Simulation summary

Within RPBE//rev-vdW-DF2, the reaction Ru(PhEt)* + O* → Ru(cyclo[C(CH2CH2)CHCHCHCHCH])* + OH* on Ru(10-15) (PhEt: ethylbenzene) (remark: this method puts whole depositions too far uphill) is found to have a Δ$_r$E for separately adsorbed species of -0.02 eV.